We ran r2SCAN with spin–orbit coupling on Fe2 Ni3 Rh4 (#12) and found that its magnetic anisotropy energy density is 0.71 MJ/m³, its E_MCA is 0.10 meV per magnetic atom, its magnetocrystalline anisotropy field μ₀H_A is 1.5 T, its dimensionless magnetic hardness (κ) is 0.77 and its upper bound on (BH)_max is 302 kJ/m³. When Fe1 Ni5 Ti6 (#10) is calculated with r2SCAN with spin–orbit coupling, the magnetic anisotropy energy density is 0.040 MJ/m³ and the E_MCA is 0.040 meV per magnetic atom. We ran r2SCAN with spin–orbit coupling on Cr1 Fe3 Zr2 (#194) and found that its magnetic anisotropy energy density is 1.09 MJ/m³ and its E_MCA is 0.15 meV per magnetic atom. We ran r2SCAN with spin–orbit coupling on C10H14Cl2MnN2O2 (P-1) and found that its magnetic anisotropy energy density is 0.0017 MJ/m³ and its E_MCA is 0.0032 meV per magnetic atom. When Al1 C2 Ge1 Mn4 (#187) is calculated with r2SCAN with spin–orbit coupling, the magnetic anisotropy energy density is 0.24 MJ/m³ and the E_MCA is 0.034 meV per magnetic atom. We ran r2SCAN with spin–orbit coupling on Fe4Ni5Zn (Pmmm) and found that its magnetic anisotropy energy density is 0.014 MJ/m³ and its E_MCA is 0.0011 meV per magnetic atom. When Hf3FeN (Cmcm) is calculated with r2SCAN with spin–orbit coupling, the magnetic anisotropy energy density is 1.32 MJ/m³ and the E_MCA is 0.64 meV per magnetic atom. We ran r2SCAN with spin–orbit coupling on Mn2 Se6 V1 (#12) and found that its magnetic anisotropy energy density is 0.27 MJ/m³, its E_MCA is 0.11 meV per magnetic atom, its magnetocrystalline anisotropy field μ₀H_A is 1.6 T, its dimensionless magnetic hardness (κ) is 1.36 and its upper bound on (BH)_max is 37 kJ/m³. We ran r2SCAN with spin–orbit coupling on Mn1 Rh1 S4 Ti1 (#8) and found that its magnetic anisotropy energy density is 0.11 MJ/m³, its E_MCA is 0.081 meV per magnetic atom, its magnetocrystalline anisotropy field μ₀H_A is 0.70 T, its dimensionless magnetic hardness (κ) is 0.95 and its upper bound on (BH)_max is 30 kJ/m³. We ran r2SCAN with spin–orbit coupling on Fe8 Sc1 Zr3 (#160) and found that its magnetic anisotropy energy density is 0.052 MJ/m³, its E_MCA is 0.0072 meV per magnetic atom, its magnetocrystalline anisotropy field μ₀H_A is 0.14 T and its upper bound on (BH)_max is 87 kJ/m³. When NiPt6Ge (Fmmm) is calculated with r2SCAN with spin–orbit coupling, the magnetic anisotropy energy density is 3.19 MJ/m³ and the E_MCA is 2.4 meV per magnetic atom. When Co1 Ga1 V1 (#189) is calculated with r2SCAN with spin–orbit coupling, the magnetic anisotropy energy density is 0.13 MJ/m³ and the E_MCA is 0.023 meV per magnetic atom. We ran r2SCAN with spin–orbit coupling on Co3 Mn2 Ta1 (#65) and found that its magnetic anisotropy energy density is 1.23 MJ/m³, its E_MCA is 0.12 meV per magnetic atom, its magnetocrystalline anisotropy field μ₀H_A is 2.0 T, its dimensionless magnetic hardness (κ) is 0.81 and its upper bound on (BH)_max is 466 kJ/m³. When Ag1 Al2 Cr1 Ir2 Ti2 (#115) is calculated with r2SCAN with spin–orbit coupling, the magnetic anisotropy energy density is 0.54 MJ/m³ and the E_MCA is 0.39 meV per magnetic atom. We ran r2SCAN with spin–orbit coupling on Al4 Co3 (#166) and found that its magnetic anisotropy energy density is 0.049 MJ/m³ and its E_MCA is 0.014 meV per magnetic atom. We ran r2SCAN with spin–orbit coupling on ZrFeZn4 (F-43m) and found that its magnetic anisotropy energy density is 0.15 MJ/m³ and its E_MCA is 0.081 meV per magnetic atom.